Computed values

When the (001) surface of NiZn2 (Cmm2) is calculated with RPBE (remark: on the Ni side of (001), next to Ni and Zn), the energy of H2's fragments side by side in RPBE is -0.18 eV.
We ran RPBE on a (112)-oriented Pt2FeAl surface (No. 139) (remark: on (112), next to Fe and Pt) and found that its energy of H2's fragments side by side in RPBE is -0.38 eV.
We ran RPBE on a (01-15)-oriented MnPt2Zn2Al2 surface (No. 166) (remark: on (01−15), next to Mn, Pt and Zn) and found that its energy of H2's fragments side by side in RPBE is 0.07 eV.
When the (11-20) surface of SrLaPTe (R3m) is calculated with RPBE (remark: on (11−20), next to La, P and Sr), the energy of H2's fragments side by side in RPBE is -0.29 eV.